Calculated properties

| formula | case | method | remark | result |
|---|---|---|---|---|
| S dopant at the coincidence-site-lattice interface between Mo(110) and two stacked graphene sheets | one solute atom per 1.12 nm², matched at 16:22 surface cells, rotated by 6.2°, graphene strained by -0.1% and -2.6% | r2SCAN+rVV10 | the same calculation in r2SCAN missed its lab check; an idealized interface, with no sites tried inside the graphene | change in work of separation per solute atom (Rice-Wang model, solute left on the graphene surface, negative for embrittlement) 3.76 eV; change in the ideal work of separation per unit area, solute on the graphene side of the fracture 0.54 J/m² |
| amorphous In-Zn oxide (In:Zn = 1:1) | O atom (bonded to 3 In and 1 Zn; 3.96 Å from the defect) at interstitial H (charge +1; as a hydroxyl; nearest metals In at 2.6 Å, In at 2.7 Å, In at 2.7 Å, In at 2.8 Å and In at 2.9 Å) | r2SCAN | not checked against measurements; a learned potential made the glass; without the cell's charged background, about 0.2 eV higher per unit of positive charge; with the core hole its sign may differ | initial-state oxygen 1s core-electron binding energy minus its mean value in the film without defects 0.20 eV; initial-state oxygen 1s core-electron binding energy minus that of the same atom without the defect 0.03 eV |